DFT results

With HSE06 on r²SCAN+rVV10 geometries, we obtain for AlN with dual cation substitution by Mg (16.7%) and Ta (8.33%) in the layered-hexagonal (h-BN-type) phase, layers held planar (fully relaxed Al<sub>36</sub>Mg<sub>8</sub>Ta<sub>4</sub>N<sub>48</sub> supercell, one special quasi-random structure) (remark: not checked against measurements) a relative energy (wurtzite phase = 0) of 122.6 meV per formula unit.

Calculations on layered hexagonal (held flat) Al0.67Sc0.33N with Ca on 2.08% of the cation sites and O on 2.08% of the anion sites (stress-free, one quasi-random Al31Sc16CaN47O cell) with r²SCAN+rVV10 (remark: not checked against measurements) yield a relative energy (wurtzite phase = 0) of 78.1 meV per formula unit.

Calculations on zinc blende ZnO doped with 4.17% Cd on the cation sites (fully relaxed Zn<sub>46</sub>Cd<sub>2</sub>O<sub>48</sub> supercell, one special quasi-random structure) with HSE06 on r²SCAN+rVV10 geometries (remark: not checked against measurements) yield a relative energy (wurtzite phase = 0) of 22.9 meV per formula unit.

With GGA-PBEsol, we obtain for erbium-doped AlN, rocksalt phase, doping level 25% of cation sites (fully relaxed Al<sub>36</sub>Er<sub>12</sub>N<sub>48</sub> supercell, one special quasi-random structure) (remark: the same calculation in r2SCAN+rVV10 missed its lab check) a relative energy (wurtzite phase = 0) of 251.1 meV per formula unit.

Calculations on cubic zinc-blende GaN with 16.7% of the cations substituted by Mg and 16.7% by Ti (fully relaxed Ga<sub>32</sub>Mg<sub>8</sub>Ti<sub>8</sub>N<sub>48</sub> supercell, one special quasi-random structure) with LDA (remark: not checked against measurements) yield a relative energy (wurtzite phase = 0) of 11.9 meV per formula unit.

Calculations on AlN with dual cation substitution by Mg (16.7%) and Hf (16.7%) in the layered-hexagonal (h-BN-type) phase, layers held planar (fully relaxed Al<sub>32</sub>Mg<sub>8</sub>Hf<sub>8</sub>N<sub>48</sub> supercell, one special quasi-random structure) with HSE06 on r²SCAN+rVV10 geometries (remark: not checked against measurements) yield a relative energy (wurtzite phase = 0) of 91.8 meV per formula unit.

Calculations on lutetium-doped GaN, rocksalt phase, doping level 25% of cation sites (fully relaxed Ga<sub>36</sub>Lu<sub>12</sub>N<sub>48</sub> supercell, one special quasi-random structure) with r²SCAN (remark: the same calculation in r2SCAN+rVV10 missed its lab check) yield a relative energy (wurtzite phase = 0) of 576.8 meV per formula unit.

With r²SCAN, we obtain for zinc blende Al<sub>0.67</sub>Sc<sub>0.33</sub>N doped with 12.5% La on the cation sites (fully relaxed Al<sub>26</sub>Sc<sub>16</sub>La<sub>6</sub>N<sub>48</sub> supercell, one special quasi-random structure) (remark: not checked against measurements) a relative energy (wurtzite phase = 0) of 119.5 meV per formula unit.

With r²SCAN+rVV10, we obtain for Nd-doped layered hexagonal AlN (8.33% of cation sites, layers held flat) (fully relaxed Al<sub>44</sub>Nd<sub>4</sub>N<sub>48</sub> supercell, one special quasi-random structure) (remark: not checked against measurements) a relative energy (wurtzite phase = 0) of 260.5 meV per formula unit.

Calculations on AlN in the NaCl (B1) structure containing 8.33% calcium and 4.17% tantalum on the metal sites (fully relaxed Al<sub>42</sub>Ca<sub>4</sub>Ta<sub>2</sub>N<sub>48</sub> supercell, one special quasi-random structure) with r²SCAN+rVV10 (remark: this method missed its lab check) yield a relative energy (wurtzite phase = 0) of 316.3 meV per formula unit.

Calculations on scandium-doped GaN, rocksalt phase, doping level 37.5% of cation sites (fully relaxed Ga<sub>30</sub>Sc<sub>18</sub>N<sub>48</sub> supercell, one special quasi-random structure) with HSE06 on r²SCAN+rVV10 geometries (remark: the same calculation in r2SCAN+rVV10 missed its lab check) yield a relative energy (wurtzite phase = 0) of 357.6 meV per formula unit.

With r²SCAN+rVV10, we obtain for rock salt GaN with Mg on 8.33% of the cation sites and Nb on 4.17% of the cation sites (stress-free, one quasi-random Ga42Mg4Nb2N48 cell) (remark: this method missed its lab check) a relative energy (wurtzite phase = 0) of 717.0 meV per formula unit.